Calculated properties

| crystal | symmetry | theory | remark | result |
|---|---|---|---|---|
| Al3Ag | R-3m | r²SCAN | - | unscreened plasma energy of free electrons 9.39 eV; least unscreened plasma energy over polarisations 9.27 eV; lowest plasmon 14.79 eV; plasmonic quality −ε1/ε2 at 633 nm 1.2; sunlight absorbed by an opaque piece 16 %; daylight through a 10 nm film 11 % |
| Ga2CaBa | Cmcm | r²SCAN | - | resistivity times mean free path along worst axis 168 ×10⁻¹⁶ Ω m² |
| Ca3Tl4F10 | I4/mmm | r²SCAN | - | r2SCAN gap without the coupling 4.49 eV |
| TaNaN2 | R-3m | r²SCAN | - | mean Bader charge (Na) 0.85 e; mean Bader charge (Ta) 2.61 e; mean Bader charge (N) -1.73 e |
| In9MgY2 | P4/mmm | r²SCAN | - | permittivity at 633 nm (ε1) -27; permittivity at 633 nm (ε2) 25 |
| Zn4PtCa2Ge3 | P-4m2 | r²SCAN | - | mean Bader charge (Ca) 1.42 e; mean Bader charge (Pt) -1.12 e; mean Bader charge (Zn) 0.13 e; mean Bader charge (Ge) -0.75 e |
| La6Sb3TeSe2 | C2/m | r2SCAN+rVV10 | - | states at the Fermi level 0.42 per eV per atom |
| RbCoMnCl6 | P1 | r2SCAN+U+rVV10 | - | energy above hull 55 meV/atom; density 2.76 g/cm³ |
| AuCoCaP | P4/nmm | r²SCAN | - | shear modulus 37.2 GPa; Young's modulus 97.7 GPa; Poisson ratio 0.31; density 7.51 g/cm³; hydrostatic bulk modulus 83.5 GPa; universal anisotropy index 1.9 |
| Zn3AuBa2Ge4 | P-4m2 | r²SCAN | metallic, and in good metals electrons carry most of the heat | bulk over shear modulus 1.82; longitudinal sound speed 3.88 km/s; transverse sound speed 2.18 km/s; mean sound speed 2.43 km/s; Debye temperature 258 K; minimum lattice thermal conductivity 0.59 W/(m K) |
| In3Pd4Mn | P4/mmm | r²SCAN | - | states at the Fermi level per eV per atom of its element (Mn 3d) 0.29; states at the Fermi level per eV per atom of its element (Pd 4d) 0.23; states at the Fermi level per eV per atom of its element (In 5s) 0.079; states at the Fermi level per eV per atom of its element (In 5p) 0.39 |
| TlRb2Cs3Br6 | C2/m | r2SCAN+rVV10 | - | energy of formation -1.82 eV per atom |
| LiRbGeBr4 | P2_1/m | r2SCAN+rVV10 shifted to the HSE06 gap | - | refractive index at long wavelengths 1.92; electronic permittivity 3.69; refractive index at 589 nm 1.99; birefringence at long wavelengths 0.096; birefringence at 589 nm 0.134; Abbe number 16 |
| Ga4PtRh7 | P-1 | r²SCAN | - | nearest neighbours (Rh–Ga) 2.48 Å; nearest neighbours (Pt–Ga) 2.55 Å |
| MnNaSeS | Pmmn | r²SCAN | - | nearest neighbours (Mn–S) 2.36 Å; nearest neighbours (Mn–Se) 2.48 Å; nearest neighbours (Na–S) 2.83 Å |
| La2Ru4Ge3P | P4mm | r²SCAN | - | bulk modulus 124 GPa |